MgMn₂Te₃ (No. 164), using the CdMn₂Te₃ cell parameters / RPBE / largest spin moment on one atom 4.221 μB
YRe₂SiC (No. 63) / DFT (PBE) / lattice constant a 3.946 Å / lattice constant b 10.90 Å / lattice constant c 7.280 Å / density 10.64 g/cm³ / mean distance to the nearest neighbour 2.206 Å / shortest distance from Y to its first shell of neighbours 2.724 Å